Calculations on a (001) film of NaP (about 10 Å thick, with Cs for the outermost Na) with vdW-DF (remark: doubtful: the pseudopotential, basis or grid may have caused an error) yield a calculated band gap of 1.1 eV.
With HISS, we obtain for the (001) face of LaZr2Sn (space group No. 63) (8.8-Å-thick slab) a work function of 3.3 eV.
Calculations on SrTa2O6 (space group C2/m) with LDA yield a calculated smallest direct gap of 4.094 eV. Experiment gives SrTa2O6 (orthorhombic, Pnma) a band gap of 4.4 eV.
Calculations on Pb4SnSe5 (space group Immm) with GAM (remark: doubtful: the gap is so narrow that the bands may be inverted) yield a hole mass (harmonic mean over directions) of 0.106 m_e.
Calculations on SiBi3O7 (space group No. 173) with HISS yield a density of states within about 0.4 eV of the Fermi level of 0.318 states/eV per atom.
Calculations on ordered Hf0.25Zr0.75Co (space group No. 47) with HSE12 yield a density of states within about 0.4 eV of the Fermi level of 0.581 states/eV per atom.
With r2SCAN, we obtain for Sn(Cu)^× in Cu6SnO8 (space group No. 225) (30-atom supercell, referenced to the pure elements) a formation energy of -0.5 eV.
With r2SCAN, we obtain for a (001) film of MgV5Ru6 (about 13 Å thick ({110} on the underlying cubic axes)) a density of states within about 0.2 eV of the Fermi level of 0.815 states/eV per atom.
Calculations on Cu substituting for Ga in zinc-blende GaSb (space group F-43m) (1 in 16) with AM05 (remark: doubtful: it includes the strain energy of another functional's geometry) yield a substitution energy of 0.7 eV.
Calculations on BaPbCl4 (space group P4/mmm) with optB88-vdW yield a mean electron effective mass of 0.44 m_e.
With HSE06, we obtain for Hf3Ru4Al (space group No. 47) a density of states within about 0.4 eV of the Fermi level of 0.253 states/eV per atom, a shear modulus (Hill average) of 114.0 GPa, a Young's modulus (Hill average) of 290.8 GPa, a Poisson's ratio (Hill average) of 0.276, a longitudinal speed of sound in a polycrystal of 5.406 km/s and a transverse speed of sound in a polycrystal of 3.007 km/s.
With r2SCAN, we obtain for the (100) face of PdCuAsO (space group No. 129) (5.8-Å-thick slab) a surface energy of 0.8 J/m2.
Calculations on Mo(Mn) in full-Heusler MnCo2Al (substituted fraction x = 1/8) with PBEsol yield a lattice constant a of 5.656 Å, a mean distance from the doped site to its 8 nearest neighbours of 2.444 Å and a change in volume per atom of 1.673 %.
With r²SCAN+rVV10, we obtain for the (010) face of CsVSSe2 (space group No. 2) (13.1-Å-thick slab) a largest spin moment on one atom of 1.441 μB.
Calculations on Ni(Cr) in Cr2Rh (space group No. 227) (substituted fraction x = 1/16) with r2SCAN yield a lattice constant a of 6.623 Å, a mean distance from the doped site to its 6 nearest neighbours of 2.353 Å and a change in volume per atom of -0.163 %.
Calculations on C(B) in FeNiB (space group No. 62) (substituted fraction x = 1/8) with PBEsol yield a density of states within about 0.4 eV of the Fermi level of 0.642 states/eV per atom, a spin polarisation near the Fermi level of -44.76 %, a net spin moment of the cell of 18.63 μB and a largest spin moment on one atom of 2.226 μB.